{"compound": "La3AlO", "space_group": "Cmcm", "system": "(100) surface, 3.8 Å film", "method": "r2SCAN", "calculated band gap [eV]": 0.00}
{"compound": "Pt3Ag2", "system": "slab cut parallel to the (0001) plane, about 12 Å thick", "method": "HSE12s", "calculated band gap [eV]": 0.00}